DFT results

Cu2NiTiO4 [P2/c], (100) surface, on: cation; r²SCAN+U; ΔE_ads(CO) at a metal/metalloid cation site -2.16 eV; ΔE_ads(H₂O) at a metal/metalloid cation site -2.48 eV; adsorption energy difference (CO minus H₂O) at a metal or metalloid cation site 0.32 eV